Computed values

At the PBEsol+D3(BJ) level, CsSnSb [P63mc] shows a mean atomic volume of 38.0 Å³ per atom.
At the HSE06 level, Ce4CuPt3In2 [Amm2] shows a N(E) within ~0.2 eV of EF of 0.816 states/eV per atom.
At the r2SCAN+D3(BJ) level, Sb8Se5STe6 [Cm] (-1.5% uniaxial strain along [100]) shows a CBM effective mass of 0.12 m_e.
According to PBEsol, Rh6NiPt [Cmmm] has a magnetization M of 0.10 μB/atom.